Computed values

[rVV10] trigonal Nb3SBr7 (P3m1, No. 156), two-dimensional (2D) nanosheet, 1 layer: CBM effective mass = 2.28 m0
[PBEsol] triclinic AgAlSiTe3Se (P1, No. 1): CBM effective mass = 0.46 m0
[LDA] trigonal NaLiZnTe2 (P3m1, No. 156): CBM effective mass = 0.10 m0
[PBEsol] tetragonal AgCuAl2Se4 (I-42m, No. 121): CBM effective mass = 0.10 m0
[r2SCAN+rVV10] rhombohedral HfS2 (R-3m, No. 166), two-dimensional (2D) nanosheet, 4 layers: CBM effective mass = 0.45 m0
[GLLB-SC] Ga6P5Sb (Cm) (remark: doubtful): CBM effective mass = 0.28 m0
[rVV10] Sb2S2Te (R3m): CBM effective mass = 0.48 m0
[PBEsol] tetragonal La2Ni2O5 (P4_2/m, No. 84): CBM effective mass = 1.69 m0
[rev-vdW-DF2] GeSbTe (Pnna) (remark: doubtful): CBM effective mass = 0.30 m0
[r2SCAN] monoclinic Ag3ICl2Br6 (C2/m, No. 12): CBM effective mass = 0.26 m0
[HSE06+D3(BJ)] trigonal InSbSSe2 (P3m1, No. 156), two-dimensional (2D) nanosheet, 1 layer: CBM effective mass = 0.16 m0
[r2SCAN+rVV10] monoclinic InGa5TeSe5 (Cm, No. 8): CBM effective mass = 0.14 m0
[r2SCAN] orthorhombic Cs2Mg2Zn6AsP5 (Fmm2, No. 42): CBM effective mass = 0.25 m0
[LAK] HfSe2 (Pca21): CBM effective mass = 0.97 m0
[rSCAN] B5P2AsSb2 (P1): CBM effective mass = 0.29 m0
[HSE06] Ca2MgPAs (Cmc21): CBM effective mass = 0.35 m0
[r2SCAN] In6Al2PtO8 (Fm-3m): CBM effective mass = 0.19 m0
[TASK] Cs2CdAsH (P21/m): CBM effective mass = 0.35 m0
[PBEsol] rhombohedral Cs5CuSb2 (R-3m, No. 166): CBM effective mass = 0.20 m0
[r2SCAN+rVV10] CsAcS2 (R3m): CBM effective mass = 0.59 m0
[LDA] Mg2SeI2 (P-3m1): CBM effective mass = 0.38 m0
[LDA] Pb2HfZrO6 (R-3): CBM effective mass = 0.38 m0
[SCAN] monoclinic Hf2MoWO10 (Pm, No. 6): CBM effective mass = 0.97 m0
[rVV10] orthorhombic CdSnSCl2 (Cmcm, No. 63), two-dimensional (2D) nanosheet, 2 layers: CBM effective mass = 0.52 m0